PBEsol+DMFT gives tetragonal Cl1 Cu1 La1 O7 Sb2 (P4/mmm) (under 6 GPa) a largest persistent d-electron local moment in the paramagnet of 0.863 μ_B and a largest equal-time local magnetic moment of any d shell of 0.945 μ_B.
PBEsol+DMFT gives trigonal Mn1 Rh5 (P-3m1) a largest persistent d-electron local moment in the paramagnet of 2.955 μ_B and a largest equal-time local magnetic moment of any d shell of 3.304 μ_B.
PBEsol+DMFT predicts that orthorhombic Mg1 Mo2 O4 (Imma) has a largest persistent d-electron local moment in the paramagnet of 0.421 μ_B and a largest equal-time local magnetic moment of any d shell of 1.775 μ_B.
PBEsol+DMFT gives orthorhombic Ni4 Os1 (Immm) a largest persistent d-electron local moment in the paramagnet of 0.193 μ_B, a largest equal-time local magnetic moment of any d shell of 1.050 μ_B and a quasiparticle mass enhancement of 1.600.
PBEsol+DMFT predicts that hexagonal Ge1 N2 Ti3 (P63/mmc) has a largest persistent d-electron local moment in the paramagnet of 0.100 μ_B, a largest equal-time local magnetic moment of any d shell of 1.546 μ_B and a quasiparticle mass enhancement of 1.175.
PBEsol+DMFT gives triclinic F4 Mn1 Zn1 (P-1) (remark: not the ground state) a largest persistent d-electron local moment in the paramagnet of 4.921 μ_B and a largest equal-time local magnetic moment of any d shell of 4.929 μ_B.
PBEsol+DMFT predicts that rhombohedral Cd1 Cr2 Ge1 O6 (R3) (same cell size and shape as CdCr2SnO6) has a largest persistent d-electron local moment in the paramagnet of 2.955 μ_B and a largest equal-time local magnetic moment of any d shell of 3.083 μ_B.
PBEsol+DMFT predicts that tetragonal Co1 Pd1 (P4/nmm) has a largest persistent d-electron local moment in the paramagnet of 1.388 μ_B, a largest equal-time local magnetic moment of any d shell of 1.823 μ_B and a quasiparticle mass enhancement of 3.489.
PBEsol+DMFT gives tetragonal In2 Ta3 V3 (I4mm) a largest persistent d-electron local moment in the paramagnet of 0.372 μ_B, a largest equal-time local magnetic moment of any d shell of 1.983 μ_B and a quasiparticle mass enhancement of 1.297.
PBEsol+DMFT predicts that tetragonal Fe1 Ge2 (P42/mnm) has a largest persistent d-electron local moment in the paramagnet of 0.099 μ_B, a largest equal-time local magnetic moment of any d shell of 1.638 μ_B and a quasiparticle mass enhancement of 1.259.
PBEsol+DMFT gives tetragonal Cd1 Co4 Pt5 (P4/mmm) (same cell size and shape as Co4Pt5Zn) a largest persistent d-electron local moment in the paramagnet of 1.165 μ_B, a largest equal-time local magnetic moment of any d shell of 1.761 μ_B and a quasiparticle mass enhancement of 2.539.
PBEsol+DMFT predicts that IrCo2Cu2Al (Imm2) (at 3 GPa) has a largest persistent d-electron local moment in the paramagnet of 0.880 μ_B, a largest equal-time local magnetic moment of any d shell of 1.585 μ_B and a quasiparticle mass enhancement of 2.370.
PBEsol+DMFT gives Y3Ru2In (P4/mmm) (+2% uniaxial strain along [100]) a largest persistent d-electron local moment in the paramagnet of 0.059 μ_B, a largest equal-time local magnetic moment of any d shell of 1.458 μ_B and a quasiparticle mass enhancement of 1.080.
PBEsol+DMFT predicts that monoclinic Mn2 Te6 Ti1 (C2/m) (under +4.5% shear between [010] and [001]) has a largest persistent d-electron local moment in the paramagnet of 2.901 μ_B and a largest equal-time local magnetic moment of any d shell of 3.179 μ_B.
PBEsol+DMFT gives monoclinic Mo1 O8 Sr1 V2 (C2/m) a largest persistent d-electron local moment in the paramagnet of 1.454 μ_B and a largest equal-time local magnetic moment of any d shell of 1.985 μ_B.
PBEsol+DMFT gives tetragonal Co1 Hf5 Ru4 (P4/mmm) a largest persistent d-electron local moment in the paramagnet of 0.394 μ_B, a largest equal-time local magnetic moment of any d shell of 1.484 μ_B and a quasiparticle mass enhancement of 1.310.